Calculated properties

Within TASK, a silicon vacancy (V_Si) in the vicinity of the Si(110)-SiO2 interface (Si side of interface 1, 6.7 Å in, site bound to 4 Si) (remark: one site in one model; a nearby site is lower; a lower state of another sort isn't counted; the same calculation in HSE06 missed its lab check) is found to have an energy of the -1/-2 charge transition level above the valence-band maximum of silicon of 0.64 eV.